When Ac5Sb4F3 in #2 is calculated with r2SCAN+rVV10, the mean atomic volume is 30.9 Å^3/atom.
We ran r2SCANh on Ca16CuTi15O48 in #2 and found that its computed VBM–CBM gap is 1.16 eV.
We ran r2SCAN on Sc2Ti8C9 in #12 and found that its formation energy is -0.91 eV per atom.
When MgNiSiO4 in #74 is calculated with HSE06, the magnetization M is 0.00 μ_B/atom.